AgAuCdGeTe4 [I-4, No. 82]; SevenNet-l3i5 (machine-learned potential); Debye temperature from elastic constants: 134.4 K
BaCa2ZnO4 [Cmmm, No. 65]; rigid-ion Morse (force field); Debye temperature from elastic constants: 416.8 K